Simulation summary

MS2 predicts that Pt2Bi2Te5 (P-3m1, trigonal) (remark: doubtful: it includes the strain energy of another functional's geometry) has a formation energy per atom of -0.24 eV per atom.

In the lab, BeTe (F-43m) shows a band gap of 2.8 eV (zinc blende, 300 K, indirect, optical reflection). HSE06 gives B3 beryllium telluride a theoretical band gap Eg of 2.71 eV.

PET-OMat-S+D3(BJ) (machine-learned potential) predicts that ordered WSe1.75Te0.25 (Cm, monoclinic) (biaxially strained by +2.4% in the (100) plane) has a strain energy of 14.91 meV/atom and a mean in-plane stress (negative in compression) of 4.678 GPa.

r2SCAN gives CsRbCu2Hf2N4 (I-42m) (+1.5% biaxial strain in the (001) plane) a theoretical band gap Eg of 0.33 eV.

PBE gives ZrTiSi2 (Pmmn) (remark: doubtful: it includes the strain energy of another functional's geometry) a formation energy per atom of -0.56 eV per atom.

r2SCAN predicts that Ga6PAs5 (P3m1, trigonal) (+2.4% (10-10) biaxial strain, out-of-plane dimension fixed) has a ⟨dNN⟩ of 2.454 Å, a smallest first-neighbour distance of arsenic of 2.464 Å and a longest As bond length in the first coordination shell of 2.515 Å.

rev-vdW-DF2 predicts that RbLaS2 (R-3m) (+2.4% biaxial strain in the (10-10) plane, other dimensions held) has a theoretical Eg^dir of 2.832 eV.

r2SCAN predicts that a free-standing 2D crystal of CaH2O2 (under an in-plane biaxial strain of -3%) has a strain energy of 9.856 meV/atom and an average in-plane stress (tensile positive) of -2.173 N/m.